r²SCAN gives GdAuAl4Ge2 (space group R-3m, no. 166) an atomic volume of 19.9 Å^3/atom. PBEsol gives MgSnGeO5 (space group C2/c, no. 15) an atomic volume of 11.9 Å^3/atom. EAM (force field) gives Zr6Co4AgAu (space group I4/mmm, no. 139) (under uniaxial strain of -0.5% in the [001] direction) an atomic volume of 17.7 Å^3/atom. r²SCAN gives La4Al3InO12 (space group P-1, no. 2) an atomic volume of 11.7 Å^3/atom. PET-OMat-S (machine-learned potential) gives Cr3FeCo4 (space group I4/mmm) an atomic volume of 10.9 Å^3/atom. HSE06 gives Cu2CdSnS2Se2 (space group Amm2, no. 38) an atomic volume of 23.1 Å^3/atom. HSE06 predicts that Al3NbO7 (space group Pnma, no. 62) has an atomic volume of 12.8 Å^3/atom. PET-OMat-S (machine-learned potential) gives stannite-type Cu2HgSnTe4 (under uniaxial strain of +2.4% in the [001] direction) an atomic volume of 31.3 Å^3/atom.